Computed values

RPBE ΔSCF on r²SCAN+rVV10 geometries run on bare Rh(111), Pt atom (in C8H13Pt; bonded to 7 C) of the adsorbed product of the step Pt(MeCp)Me3 → Pt(MeCp)Me2* + Me*, coverage 1.01 per nm² (remark: its lab check passed, but had no case like this; its calibration, in a metal, may not carry over; the product may have lower forms; a charge-transfer final state, so the main line may lie higher; about the mean of a spin-split line; less sure for a transition metal in a compound) finished: core-level Pt 4f7/2 binding energy (from the Fermi level, calibrated to one measured line) = 71.44 eV
RPBE ΔSCF on r²SCAN+rVV10 geometries run on bare Pt(111), surface Pt atom (bonded to 9 Pt, and to N of the adsorbate; 0.2 Å above the adsorbate-free surface's top heavy atom) beside reacted NF3 (split into FN (on Pt) and 2 × F (on Pt)), coverage 0.94 per nm² (remark: its lab check passed, but had no case like this; other products may be lower) finished: core-level Pt 4f7/2 binding energy (from the Fermi level, calibrated to one measured line) = 72.43 eV, core-level Pt 4f7/2 binding-energy shift (relative to the substrate's own line) = 1.36 eV
r²SCAN ΔSCF on r²SCAN+rVV10 geometries run on amorphous Al2O3 with 7.2 OH per nm², Pt atom (in a molecule with no bond to the surface; bonded to 8 C) of intact adsorbed Pt(MeCp)Me3, coverage 0.90 per nm² (remark: its lab check passed, but had no case like this; one small patch, and a learned potential made the glass; the surface is metastable, as it has a lower form; its calibration, in a metal, may not carry over; less sure for a transition metal in a compound) finished: core-level Pt 4f7/2 binding energy (from the vacuum level of the adsorbate-free surface, calibrated to one measured line) = 78.39 eV